First-principles data

According to HSE06+D3, La2H4BrCl (space group No. 10) has an alloy formation enthalpy from the R-3m parent compounds LaH2Br and LaH2Cl of 0.340 meV/atom.